compound & symmetry & method & remark & volume [Å^3/atom] \\
\hline
Lu$_{2}$SSe$_{2}$ & Imm2 & SevenNet-l3i5 (machine-learned potential) & - & 27 \\
Rb$_{2}$TeO$_{2}$F$_{4}$ & I4/m & HSE & doubtful: two programs disagree under PBEsol & 20 \\